Computed values

Formula & Space group & Functional & Remark & ΔE$_{f}$ [eV per atom] \\
\hline
ScAl6BN8 & P3m1 & optB88-vdW & doubtful: it includes the strain energy of another functional's geometry & -1.49 \\